Computed values

- amorphous HfO2 with 6.7 OH per nm², surface O atom (bonded to H and Hf, and to Al of the adsorbate; level with the adsorbate-free surface's top heavy atom) beside intact adsorbed Al(NMe2)3, coverage 0.84 per nm²: r2SCAN ΔSCF on r2SCAN+rVV10 geometries (remark: its lab check passed, but had no case like this; one small patch, and a learned potential made the glass; at best metastable, as a reacted form is lower) O 1s BE (vs. E_vac of the adsorbate-free surface, one-point calibration to experiment) 537.44 eV, ΔEB(O 1s) relative to the substrate line 3.09 eV, O 1s initial-state shift vs. the substrate line 1.59 eV, O 1s final-state shift vs. the substrate line 1.50 eV